Simulation summary

At the AM05 level, Ti3NbC2N2 (R3m) shows a calculated band gap of 0.00 eV. According to HSE12s, Ta3N5 (Cmcm) (+1.5% uniaxial strain along [001]) has a calculated band gap of 2.25 eV. At the HSE03 level, orthorhombic Ir₄CuAl₃ (#47) shows a density of states within about 0.2 eV of the Fermi level of 0.310 states/eV per atom. At the r2SCAN level, tetragonal HfVO₄ (#113) shows a volume of 11.1 Å³ per atom. At the PBEsol level, In2NbVO8 (P2) (on the lattice of In2TaNbO8) shows a calculated band gap of 2.02 eV. At the HSE06 level, triclinic Cu₂Ga₄S₆IBr (#1) (at 1.5 GPa) shows a calculated band gap of 2.30 eV. According to HSE06, monoclinic AuBi₃O₆ (#10) has a calculated band gap of 2.34 eV. According to TM, Rh4NiCu (P3m1) has a density of states within about 0.2 eV of the Fermi level of 1.406 states/eV per atom, a spin polarisation near the Fermi level of -7.89 % and a largest spin moment on one atom of 0.840 μB. According to PBEsol, trigonal Ca₂SbI (#156) (on the lattice of Ca2BiI) has a lowest optical phonon at the zone centre (negative if imaginary) of 48.22 cm⁻¹, a mean electronic relative permittivity of 5.834 and a long-wavelength refractive index (mean over directions) of 2.415. At the PET-MAD-S 1.6 (machine-learned potential) level, rhombohedral B₂AsSb (#160) shows a formation energy of 0.16 eV per atom. At the r2SCANh level, tetragonal zinc metatitanate (#140) shows a calculated smallest direct gap of 2.953 eV. Experiment gives ZnTiO3 (R-3) a band gap of 3.06 eV. According to PBEsol+DMFT, tetragonal WRu₂Ni (#123) (remark: doubtful: differences from other cells or methods may come from unequal k-meshes, smearings or other settings) has a largest instantaneous moment of a d shell of 1.529 μB and a mass enhancement of the quasiparticles of 1.212. At the r2SCAN+rVV10 level, monoclinic SnGeSTe (#6) (+1.5% uniaxial strain along [010]) shows a volume of 26.6 Å³ per atom. According to optB88-vdW, trigonal Mo₂CrTiN₄ (#164) has a volume of 9.6 Å³ per atom. At the PBEsol level, Sn3Zn2SeTe4 (R3m) shows a density of states within about 0.2 eV of the Fermi level of 0.158 states/eV per atom. At the vdW-DF2 level, C10H18Br2N4S2Sn (P-1) (+2.4% uniaxial strain along [010], other dimensions held) (remark: doubtful: the cells may differ in a second way, such as a distortion that only some of them made, so their differences needn't come from the stated change) shows a calculated band gap of 3.39 eV.